Simulation summary

Within r²SCAN, 3R-MoSe2 (R3m) (remark: signs depend on the cell's orientation) is found to have a second-harmonic coefficient (d22) of 2.54 pm/V.
Within r²SCAN, orthorhombic CaN8Si6 (Imm2, orthorhombic) (remark: signs depend on the cell's orientation) is found to have a second-harmonic coefficient (d31) of 0.20 pm/V.
InAl2N3 (Cmc21) was studied in r²SCAN (remark: signs depend on the cell's orientation), where its second-harmonic coefficient (d32) equals 2.13 pm/V, its second-harmonic coefficient (d33) equals 1.18 pm/V and its second-harmonic coefficient (d31) equals -0.64 pm/V.
monoclinic Cl3O7Pr3Si2 (P21, monoclinic) was studied in r²SCAN (remark: signs depend on the cell's orientation), where its second-harmonic coefficient (d16) equals -1.25 pm/V, its second-harmonic coefficient (d22) equals -1.05 pm/V, its second-harmonic coefficient (d14) equals -0.75 pm/V and its second-harmonic coefficient (d23) equals 0.25 pm/V.
Within r²SCAN, La3MgAlS7 (P63) (remark: signs depend on the cell's orientation) is found to have a second-harmonic coefficient (d33) of -1.36 pm/V and a second-harmonic coefficient (d31) of -0.24 pm/V.
Within r²SCAN, monoclinic Al7N8Y (Cm, monoclinic) (remark: signs depend on the cell's orientation) is found to have a second-harmonic coefficient (d11) of 0.08 pm/V.
Within r²SCAN, stannite Cu2ZnSiS4 (I-42m) (remark: signs depend on the cell's orientation) is found to have a second-harmonic coefficient (d14) of -1.70 pm/V.
Within r²SCAN, beta-NaFeO2-type MgN2Si (remark: signs depend on the cell's orientation) is found to have a second-harmonic coefficient (d32) of -1.15 pm/V, a second-harmonic coefficient (d33) of -0.94 pm/V and a second-harmonic coefficient (d31) of -0.38 pm/V.
Within r²SCAN, orthorhombic Al2CO (Pna21, orthorhombic) (remark: signs depend on the cell's orientation) is found to have a second-harmonic coefficient (d31) of -1.09 pm/V and a second-harmonic coefficient (d32) of 0.08 pm/V.